First-principles data

## Si-terminated bare CoSi2(111) surface (outermost trilayer Si-Co-Si), Cl atom (in CH3Cl2Si; bonded to Si) of reacted SiMeCl3 (split into CH3Cl2Si (on Co and Si) and Cl (on Co and Si)), coverage 0.91 per nm²
r2SCAN ΔSCF on r2SCAN+rVV10 geometries results
remark: its lab check passed, but had no case like this; other products may be lower
Fermi-referenced Cl 2p3/2 XPS binding energy calibrated to a single measured peak: 198.78 eV